compound; case; method; remark; result
vacuum-separated Hf0.5Zr0.5O2 (001) slab containing 6 cation layers and constructed from the monoclinic structure (space group P21/c); Hf and Zr in alternate planes, with 2 × (O added as a peroxide) on each face per 27 Å² cell; PBEsol on r2SCAN+rVV10 geometries; not checked against measurements; "surface energy σ (mean of both faces, relative to the crystal and free O2 at 0 K) 1.81 J/m²; energy measured from the monoclinic (P21/c) bulk and a reservoir of free O2 at 0 K 502.3 meV per cation; parent-crystal ΔE vs. bulk monoclinic (P21/c) 0.1 meV per cation; E_ads per O bound as peroxide (vs. bare film + O2, negative if favorable) 0.162 eV; magnitude of the vacuum-level offset between the two faces 0.03 eV"
t-ZrO2 (112) slab in vacuum (P42/nmc, 8 cation layers); indexed on a 3.6 × 3.6 × 5.2 Å cell, with 2 × (O replaced by 2 F) on each face per 37 Å² cell; r2SCAN on r2SCAN+rVV10 geometries; not checked against measurements; "surface energy σ (mean of both faces, relative to the crystal and free HF and H2O at 0 K) -0.66 J/m²; formation energy relative to bulk monoclinic P21/c and gas-phase HF and H2O at 0 K -109.6 meV per cation; parent-crystal ΔE vs. bulk monoclinic (P21/c) 79.8 meV per cation; energy of the exchange reaction between the bare film and HF, evolving H2O, per O replaced by 2 F (negative if exothermic) -2.733 eV; magnitude of the vacuum-level offset between the two faces 0.00 eV"
vacuum-separated HfO2 (100) slab containing 12 cation layers and constructed from the monoclinic structure (space group P21/c); bare; PBEsol on r2SCAN+rVV10 geometries; not checked against measurements; "surface energy σ (mean of both faces) 1.81 J/m²; energy with respect to the bulk monoclinic (P21/c) phase 256.7 meV per cation; magnitude of the vacuum-level offset between the two faces 0.00 eV"